Calculated properties

Mo2C in Pbcn, Os migration by the vacancy mechanism, on Mo's site, paired with a vacancy of Mo, axes a < c < b, rich limits set by the pure elements or spontaneous vacancies, ignoring other compounds by optB86b-vdW on r²SCAN geometries (remark: the same calculation in r2SCAN missed its lab check; diffusion in real samples may be far faster) → activation energy of diffusion with equilibrium vacancies, Mo-rich 5.19 eV, activation energy of diffusion with equilibrium vacancies, C-rich 4.91 eV
amorphous oxide of Ga and Zn in the atomic ratio 1:5, Zn atom (bonded to 4 O; 3.95 Å from the defect) at an O vacancy holding two H (charge +2; as one H on metal and a hydroxyl; the missing O was bonded to 1 Ga and 3 Zn; nearest metals Ga at 1.7 Å, Zn at 2.1 Å, Zn at 2.1 Å, Zn at 2.3 Å and Zn at 3.4 Å) by r²SCAN (remark: such values missed their lab check; a learned potential made the glass) → ⁶⁷Zn C_Q -20.8 MHz, EFG tensor asymmetry 0.62
(0001) GaN capped with Al2O3, Ga atom (bonded to 4 N at 1.91 to 2.05 Å; 3.2 Å from the defect's centre; 4.3 Å into the GaN from the interface at the N face (000-1) of GaN) at a Ga vacancy (charge +3; 4.2 Å into the GaN from the interface at the N face (000-1) of GaN) in a stack by PBEsol ΔSCF on HSE06 geometries (remark: atoms' shifts narrowly missed their lab check; one small model of the interface; the glass has partly ordered; atoms move off their sites) → contribution of final-state effects to the gallium 2p XPS peak shift from the mean position inside the GaN without the defect -0.06 eV
Ag in Fm-3m, interstitial N at the 1/2⟨110⟩ edge dislocation, Burgers vector 1/2⟨110⟩, line along ⟨112⟩, glide plane (111), one defect per 9.9 Å of line by GGA-PBEsol → nearest-neighbor distance of N at the dislocation core 2.15 Å, q_Löwdin(N) at the dislocation core -1.17 e, distance of the lowest-energy site from the dislocation core centre 5.2 Å, excess Voronoi volume of its most stable site in the clean dislocation core 4.3 %
Ge dangling bond backed by two Si and one Ge near the interface of SiO2 on relaxed Si0.5Ge0.5(001), 0.5 Å into the Si0.5Ge0.5 from interface 2, total charge 0, reaction: Ge-H → bare Ge + H on a nearby anion by r²SCAN + transition-state theory with a kT/h prefactor (remark: one path at one site in one model; the same calculation in HSE06 missed its lab check) → log10 of the ZPE-corrected forward rate constant in s⁻¹ at 125 °C -10.7, log10 of the ZPE-corrected forward rate constant in s⁻¹ at 400 °C -0.8
reaction Si(SiH3)F2-SiH3 + F⁻ (Si-Si cleavage, aqueous, Si cluster model), etchant at 1 mol/L, no additional explicit waters, associative path by B3LYP-D4/C-PCM (remark: this method missed its lab check; rough, as its top isn't a saddle; with so few waters the barrier may be far off) → free-energy increase ΔG at 25 °C between the two states identified by ωB97M-V as setting the barrier 86.9 kJ/mol
IGZO in R3m, boron in an interstitial position, ordered model, q = +3, n_def = 1×10²⁰ cm⁻³, without phonon-carrier scattering by HSE06 (partly with r²SCAN force constants) + T-matrix and Boltzmann transport (remark: the same calculation in r2SCAN missed its lab check on dopants that give free carriers; the defect's scattering is probably a little low; the real, disordered material conducts heat much less well) → average rate of phonon scattering by defects at 0.5 THz 0.23 ns⁻¹, average rate of phonon scattering by defects at 1 THz 5.1 ns⁻¹, average rate of phonon scattering by defects at 1.5 THz 55 ns⁻¹, average rate of phonon scattering by defects at 2 THz 200 ns⁻¹, average rate of phonon scattering by defects at 3 THz 110 ns⁻¹, average rate of phonon scattering by defects at 4 THz 140 ns⁻¹
free-standing ZrO2 slab (parent phase: non-polar orthorhombic Pbcn, orientation: (010), cation layers: 6), hkl in the 5.0 × 5.6 × 5.2 Å cell setting, 1 H2O/26 Å² adsorbed on each face by r²SCAN+rVV10 (remark: not checked against measurements; the Pbcn crystal isn't quite a minimum; it may have no barrier to the lower form; only metastable) → mean d(M–O_2c) at the surface 1.96 Å, avg. Bader charge of surface O (CN = 2) -1.25 e, mean d(M–O_3c) at the surface 2.11 Å, avg. Bader charge of surface O (CN = 3) -1.35 e, average bond length of surface OH bonded to 1 metal atom 2.02 Å, mean Bader charge of surface μ_1-OH -0.66 e
phosphosilicate glass (PSG) with P:Si = 1:8 (Si32P4O74 model), reaction P-O + H2S → P-SH + H-O of one molecule with one P-O bond, for one 1.58 Å P–O bond chosen for a low-energy transition state, attacked P bonded to 4 O, leaving O bonded to 1 P and 1 Si with a bond angle of 143° by r²SCAN+rVV10 (remark: the glass is a bond-switching model; other bonds change too; the highest of 2 saddles; rough, as the saddle's unstable mode wasn't resolved; a higher saddle may lie on the way) → zero-point energy correction to the transition-state energy relative to the free gas and the empty glass 0.12 eV
B_Ti defect 0.8 Å beneath the Si/Ti-terminated (210) surface of TiSi, setting with a > c > b, off-site relaxation of B by r²SCAN+rVV10 on rescaled rev-vdW-DF2 geometries (remark: the same calculation in rev-vdW-DF2 missed its lab check on pure metals) → substitution energy E_sub with BH3 gas minus 3/2 H2 as the B reservoir and solid Ti as the Ti reservoir 2.40 eV, segregation energy relative to the equivalent site 5.1 Å below the surface (negative if this site is favored) -0.68 eV
Si36O75H6 model of amorphous SiO2 with a 1:6 OH-to-Si ratio, one Cl2 molecule, lowest-energy site in one cell, centered 2.95 Å from the nearest atom of the pristine glass, shortest contact Cl–O 2.91 Å by r²SCAN+rVV10 (remark: not checked against measurements; the glass is a bond-switching model) → gas insertion energy E_ins (w.r.t. the free gas, negative for binding) -0.36 eV, ZPE correction to the solution energy 0.03 eV
bare monoclinic HfO2(-111), one impact of a neutral 25 eV F atom, incident along the normal, on a line that passes 0.80 Å from O 1.2 Å below the top and 1.59 Å from Hf 1.2 Å below the top, slab at 0 K by r²SCAN molecular dynamics (remark: one trajectory, not a mean) → maximum depth d_max of F below the topmost host atom (negative above it) 2.93 Å, smallest projectile–Hf internuclear distance during the collision 1.58 Å, smallest projectile–O internuclear distance during the collision 1.24 Å, energy of the most energetic O recoil in the target 10.87 eV, energy of the most energetic Hf recoil in the target 1.23 eV
ZrB2 in P6/mmm, In migration by the interstitial mechanism by r²SCAN → Bader charge on In at the saddle point -0.05 e, local magnetic moment on In in the transition state 0 μ_B, relaxation volume at the saddle point 35.6 Å3, d_min(In-B) at the TS 2.31 Å, d_min(In-Zr) at the TS 2.61 Å
interstitial H near the interfaces of the HfO2/SiO2/Si(001) structure, 0.5 Å into the amorphous SiO2 from interface 4, the lower (001) face of Si against SiO2, bonded to 1 O at charge +1, bonded to 1 Si at charge -1, Fermi level at the VBM of Si, against H2 molecules by r²SCAN (remark: one site in one model; its depth differs with its charge; not checked against measurements) → formation energy, charge state +1 0.70 eV, formation energy, charge state -1 1.03 eV
amorphous oxide of In and Ga in the atomic ratio 3:1, In atom (with a share of the trapped electrons; neighbours O at 2.12, 2.14, 2.17, 2.23 and 2.24 Å; nearest metal In at 2.95 Å; 2.17 Å from the defect) at an O vacancy with one H 2.6 Å away (charge -1; as H on metal; the missing O was bonded to 3 In; the metals nearest to the vacant site are In at 1.6 Å, In at 2.2 Å, In at 2.5 Å, In at 2.8 Å and Ga at 3.0 Å) by r²SCAN (remark: such values missed their lab check, which had only other elements; a learned potential made the glass; it may ionize in a larger cell; metals trap two of the electrons, and in HSE06 such forms are almost never as stable as charge +1) → ¹¹⁵In C_Q -81 MHz, EFG tensor asymmetry 0.51
Ca and Nb co-doped wurtzite GaN (25% and 12.5% of cation sites, respectively), no applied stress, one SQS realization with cell contents Ga30Ca12Nb6N48 by r²SCAN (remark: not checked against measurements; functionals disagree widely) → thickness coupling coefficient kt² 0.0 %
slab of GaN with Si3N4-covered polar faces, N atom (bonded to 2 Si at 1.73 to 1.77 Å and 1 Ga at 1.92 Å; 2.5 Å from the defect's centre; 1.2 Å into the amorphous Si3N4 from the interface at the Ga face (0001) of GaN) at an N vacancy (charge -1; 3.4 Å into the amorphous Si3N4 from the interface at the Ga face (0001) of GaN) in a stack by r²SCAN ΔSCF on HSE06 geometries (remark: atoms' shifts narrowly missed their lab check; one small model of the interface) → XPS binding-energy shift of N 1s from the same atom's defect-free value -0.36 eV
amorphous oxide of In and Zn in the atomic ratio 1:5, O atom (bonded to 1 In and 3 Zn; 3.88 Å from the defect) (the lower in shift of 2 such) at interstitial H (charge +1; as a hydroxyl; nearest metals Zn at 2.3 Å, Zn at 2.4 Å, Zn at 2.8 Å, Zn at 2.8 Å and Zn at 2.8 Å) by r²SCAN (remark: not checked against measurements; a learned potential made the glass; without the cell's charged background, about 0.2 eV higher per unit of positive charge; with the core hole its sign may differ) → initial-state O 1s core-level binding energy shift relative to the O average in the defect-free film 0.14 eV, defect-induced initial-state shift in the O 1s binding energy of the same atom 0.15 eV
exchange reaction Pt(CH3)F5(g) + Al(CH3)3(g) → Pt(CH3)2F4(g) + Al(CH3)2F(g) by PBE0-D3(BJ)//ωB97X-D3(BJ) (remark: not checked against measurements; a species has a lower, rearranged form; a lower saddle may exist; strong spin-orbit coupling is left out; a species is a high-lying triplet, not what would really form) → enthalpic barrier at 298 K from infinitely separated reactants along the triplet reaction path -300.1 kJ/mol
COOH on Ir(211) with 1.6 preadsorbed MeCp ligands per nm², surface cell area 1.82 nm² by optB88-vdW//rev-vdW-DF2 (remark: the same calculation in rev-vdW-DF2 missed its lab check on clean surfaces) → ΔE_form with H2O, CH4 and H2 gases as the energy reference 0.53 eV
crystalline InGaZnO4 (R3m) at a substitutional Ta doping level of 1.4×10²¹/cm³ (Ga-site fraction 11.1%), Ga and Zn ordered into separate layers, periodic C_1h impurity centers in the neutral charge state, lattice vectors from r2SCAN before doping, SOC off by LAK on r²SCAN geometries (remark: not checked against measurements; another form is close in energy, and other methods may prefer it) → valence-band shift ΔE_v relative to the undoped crystal, aligned at the host cores -0.108 eV, VBM spectral weight 91 %, fraction of the valence band edge state on tantalum 0.2 %, doping-induced conduction band edge shift (aligned at the host cores) -0.010 eV, retained spectral weight at the conduction band minimum (CBM) 99 %, Ta character of the CBM 1.2 %
an extra V atom in amorphous Ta50Si20N30, relaxed from the largest voids, mean over sites by PBEsol on r²SCAN geometries (remark: not checked against measurements; a learned potential made the glass; an estimate, as the glass settled further at some sites) → solution energy relative to bulk V -0.53 eV
clean Co(0001) surface, W atom (bonded to 5 Cl, and to 4 Co of the surface) of intact adsorbed WCl5, surface coverage 1.19 nm⁻² by r²SCAN ΔSCF on r²SCAN+rVV10 geometries (remark: not checked against measurements; about the mean of a spin-split line; may include a change of magnetic state; less sure for a transition metal in a compound) → W 4f7/2 BE shift from W with 6 bonded F neighbors in WF6 vapor (WF of the adsorbate-free surface added) -8.84 eV, final-state (FS) term of the W 4f7/2 CLS (ref. W bound to 6 F in WF6 gas, adsorbate-free surface WF added) -4.77 eV
antipolar orthorhombic (Pbca) HfO2 with Al on 6.25% of the cation sites and Nb on 6.25% of the cation sites, clamped to the polar phase's (001) plane at -2% biaxial strain, in its own lowest orientation, one quasi-random Hf28Al2Nb2O64 cell by r²SCAN+rVV10 (remark: not checked against measurements) → ΔE relative to the polar Pca2_1 film -16.6 meV per formula unit
bare Si0.5Ge0.5(100), with buckled dimers (p(2×2)), Cl atom (in Cl5Si2; bonded to Si; Cl-Si 2.10 Å) of reacted Si2Cl6 (split into Cl5Si2 (on Ge) and Cl (on Si)), coverage 0.82 per nm² by r²SCAN+rVV10 (remark: one random arrangement of the alloy; other products may be lower) → vertical distance above the highest heavy atom of the adsorbate-free surface 1.5 Å
2H-molybdenum(IV) selenide in P6_3/mmc, substitutional bismuth on the molybdenum site by r²SCAN+rVV10 (remark: the spin is unsure) → number of singly occupied orbitals in the +1 charge state 2, number of singly occupied orbitals in the -2 charge state 1, Bi local moment for q = +1 (PAW sphere) 0.01 μ_B, Bi local moment for q = -2 (PAW sphere) 0.01 μ_B
boron monoarsenide in F-43m, uniaxial strain ⊥ (110), zero transverse strain by r²SCAN → strain energy at 1.2% tensile strain 2.0 meV/atom, strain energy at 3% tensile strain 12.1 meV/atom, strain energy at 6% tensile strain 45.1 meV/atom, strain energy at 9% tensile strain 94.8 meV/atom, strain energy at 12% tensile strain 157.5 meV/atom, strain energy at 15% tensile strain 230.0 meV/atom
cleavage of the Si–Br bond in Si(SiH3)3–Br (a cluster model of halogen-etched silicon) by NH3 in aqueous solution, 3 additional explicit H₂O, etchant at 1 mol L⁻¹, associative reaction path by ωB97M-V/SMD//B3LYP-D4 (remark: this method missed its lab check; no saddle was found, so a constrained structure stands in for it) → Gibbs energy of the Si–Br cleavage transition state (TS2) at 25 °C measured from the reactants at infinite separation 21.8 kJ/mol
α-cristobalite SiO2(101) surface with 4.9 single silanol groups per nm², N atom (bonded to 2 C and Mg; accepting an H bond from O; one of 4 alike) of intact adsorbed bis(N,N'-diisopropylacetamidinato)magnesium, surface coverage 0.61 nm⁻² by PBEsol ΔSCF on r²SCAN+rVV10 geometries (remark: not checked against measurements; at best metastable, as a reacted form is lower) → core-level N 1s binding-energy shift (relative to N bonded to 2 C and Mg in gaseous Mg(iPr-amd)2) 0.43 eV
bare TiN(100), one impact of a neutral 5 eV Cl atom, incident along the normal, aimed at a point 0.1 Å from the highest Ti atom, on a line that passes 0.10 Å from Ti 0.2 Å below the top and 0.10 Å from N 2.2 Å below the top, slab at 0 K, depths below the host's highest atom, negative above it by r²SCAN molecular dynamics (remark: the total energy wasn't well conserved; one trajectory, not a mean) → E_kin,slab(t = 1.3 fs) 0.00 eV, E_kin,slab(t = 10.8 fs) 0.11 eV, E_kin,slab(t = 20 fs) 0.25 eV, E_kin,slab(t = 31.2 fs) 1.31 eV, E_kin,slab(t = 39.2 fs) 4.82 eV, E_kin,slab(t = 57 fs) 1.14 eV
elementary step RuO(C6H6)* + * → Ru(C6H6)* + O* on Ru(10-11) by harmonic transition-state theory on RPBE//rev-vdW-DF2 (remark: an adsorbate's ring lies on the surface, and has nearly left its metal; close to its periodic image, so may depend on the cell's size) → lg(k_rev/s⁻¹) at 300 °C, site-normalised, unit coverages 9.1
gaseous HfCpH, name: (cyclopentadienyl)hydridohafnium by binary-encounter-Bethe (BEB) theory on G0W0 levels//ωB97X-D3(BJ) (remark: not checked against measurements; a ground state's spin is unsure; spin-contaminated; a structure keeps a stray imaginary mode) → total electron impact ionisation cross-section at 50 eV 18.2 Å², total electron impact ionisation cross-section at 70 eV 18.5 Å², total electron impact ionisation cross-section at 100 eV 17.5 Å², total electron impact ionisation cross-section at 200 eV 13.4 Å², total electron impact ionisation cross-section at 500 eV 7.71 Å², total electron impact ionisation cross-section at 1000 eV 4.63 Å²